HSE06 on r2SCAN geometries run on amorphous In-Ga oxide (In:Ga = 1:2), Ga atom (with a share of the trapped electrons; neighbours O at 1.87, 1.99 and 2.07 Å; nearest metal In at 2.62 Å; 1.78 Å from the defect) at an O vacancy holding one H (charge -1; as H on metal; the missing O was bonded to 2 In and 1 Ga; nearest metals In at 1.6 Å, Ga at 1.8 Å, In at 2.5 Å, Ga at 3.1 Å and Ga at 3.3 Å) (remark: such values missed their lab check; a learned potential made the glass; metals trap two of the electrons, and in HSE06 such forms are almost never as stable as charge +1) finished: ⁷¹Ga NMR quadrupolar coupling parameter C_Q = -40.8 MHz, asymmetry η_Q of the quadrupole coupling tensor = 0.15
HSE06 on r2SCAN geometries run on amorphous Ga2O3, Ga atom (bonded to 4 O; 3.11 Å from the defect) at an O vacancy holding one H (charge -1; as H on metal; the missing O was bonded to 3 Ga; nearest metals Ga at 1.4 Å, Ga at 1.7 Å, Ga at 2.1 Å, Ga at 3.1 Å and Ga at 3.5 Å) (remark: such values missed their lab check; a learned potential made the glass; metals trap two of the electrons) finished: ⁷¹Ga NMR quadrupolar coupling parameter C_Q = -10.9 MHz
r²SCAN run on amorphous indium gallium oxide with an atomic In:Ga ratio of 1:5, Ga atom (bonded to 4 O; to 5 O without the defect; 2.37 Å from the defect) at an O vacancy (charge 0; the missing O was bonded to 3 Ga; nearest metals Ga at 1.5 Å, Ga at 1.8 Å, Ga at 2.4 Å, Ga at 2.9 Å and In at 3.6 Å) (remark: such values missed their lab check; a learned potential made the glass) finished: ⁷¹Ga NMR quadrupolar coupling parameter C_Q = 18.1 MHz, asymmetry η_Q of the quadrupole coupling tensor = 0.55
HSE06 on r2SCAN geometries run on amorphous Ga-Zn oxide (Ga:Zn = 5:1), Ga atom (bonded to 4 O; 3.85 Å from the defect) at an O vacancy with one H 2.0 Å away (charge -1; as H on metal; the missing O was bonded to 3 Ga; the metals nearest to the vacant site are Ga at 1.2 Å, Ga at 1.5 Å, Ga at 2.9 Å, Ga at 3.3 Å and Ga at 3.5 Å) (remark: such values missed their lab check; a learned potential made the glass; metals trap two of the electrons; includes a lasting rearrangement of the glass) finished: ⁷¹Ga NMR quadrupolar coupling parameter C_Q = -13.0 MHz
r2SCAN with semicore states run on amorphous In-Ga-Zn oxide (In:Ga:Zn = 1:4:1), Ga atom (bonded to 4 O at 1.79 to 1.91 Å), defect-free, quenched sample 5 (remark: such values missed their lab check; a learned potential made the glass) finished: ⁷¹Ga NMR quadrupolar coupling parameter C_Q = -21.3 MHz
r²SCAN run on amorphous gallium zinc oxide with an atomic Ga:Zn ratio of 2:1, Ga atom (bonded to 4 O; 3.23 Å from the defect) at interstitial H (charge +1; as a hydroxyl; nearest metals Ga at 2.5 Å, Zn at 2.6 Å, Ga at 3.2 Å, Zn at 3.3 Å and Ga at 3.3 Å) (remark: such values missed their lab check; a learned potential made the glass; includes a lasting rearrangement of the glass) finished: ⁷¹Ga NMR quadrupolar coupling parameter C_Q = 16.5 MHz, asymmetry η_Q of the quadrupole coupling tensor = 0.34